Simulation summary

formula & case & theory & remark & segregation energy from its most stable site in bulk Cu (negative if bound) (most stable site) [eV] \\
\hline
Ru-decorated Σ19 (331)[1-10] symmetric tilt GB in face-centred cubic Cu & 0.9 at/nm² of solute & r²SCAN & this method missed its lab check & -0.12 \\